DFT results

[r2SCAN, of the electrons alone, at long wavelengths] V2O5 (Fdd2): optical anisotropy Δn = 0.299, index of refraction = 1.821; vs experiment: V2O5 (Pmmn): refractive index = 2.42
[r2SCAN, of the electrons alone, at long wavelengths] diselenium pentoxide (Se₂O₅) (P2₁/c): optical anisotropy Δn = 0.335, index of refraction = 1.830
[r2SCAN, of the electrons alone, at long wavelengths] Ta₃Rh₃Sb₄ (I4̄3d): optical anisotropy Δn = 0.000, index of refraction = 6.105
[r2SCANh, of the electrons alone, at long wavelengths] ZnTiMoO6 (R3): optical anisotropy Δn = 0.378, index of refraction = 2.177
[r2SCAN, of the electrons alone, at long wavelengths] wurtzite MgTe (P63mc): optical anisotropy Δn = 0.021, index of refraction = 2.225
[r2SCAN, of the electrons alone, at long wavelengths] Sr₂ThSi₂O₈ (R3̄m): optical anisotropy Δn = 0.010, index of refraction = 1.881
[HSEsol, of the electrons alone, at long wavelengths] HfGeS₄ (Pnma): optical anisotropy Δn = 0.282, index of refraction = 2.259
[HSE06+D3, of the electrons alone, at long wavelengths] CuScTe₂ (I4̄2d): optical anisotropy Δn = 0.054, index of refraction = 2.773
[r2SCAN, of the electrons alone, at long wavelengths] lithium metavanadate (LiVO₃) (P2₁/c): optical anisotropy Δn = 0.196, index of refraction = 1.905
[r2SCAN0, of the electrons alone, at long wavelengths] Na₂Hf₃O₆(O₂) (P2₁/m): optical anisotropy Δn = 0.150, index of refraction = 1.640
[r2SCANh, of the electrons alone, at long wavelengths] LiGaSi₂As₄ (I4̄): optical anisotropy Δn = 0.022, index of refraction = 3.129
[HSEsol, of the electrons alone, at long wavelengths] AsP₄ (Cmc2₁): optical anisotropy Δn = 0.598, index of refraction = 2.686